First-principles data

reaction Ni(CH2CHCH2)(Cp)* → Ni(CH2CHCH2)* + (Cp)* on Si-terminated NiSi2(111); rev-vdW-DF2 (remark: this method missed its lab check; DFT didn't follow the whole path); intrinsic activation energy of the surface step, from the adsorbed reactant: 0.43 eV; apparent activation energy relative to the gas-phase reactant: -1.28 eV
CH$_2$C(C)O* → CH$_2$CO* + C* on Ru(10-15); optB88-vdW//rev-vdW-DF2 (remark: the same calculation in rev-vdW-DF2 missed its lab check); intrinsic activation energy of the surface step, from the adsorbed reactant: 1.48 eV
the reaction cyclo[CH(SiI)CHCHCHCH]* → (Cp)* + SiI* on Ru/Si-terminated CsCl-type RuSi(110); RPBE//rev-vdW-DF2; intrinsic activation energy of the surface step, from the adsorbed reactant: 0.71 eV
the reaction MoF2* → MoF* + F* on Mo(321); RPBE//rev-vdW-DF2 (remark: the top lies below the separated reactants or products); intrinsic activation energy of the surface step, from the adsorbed reactant: -0.07 eV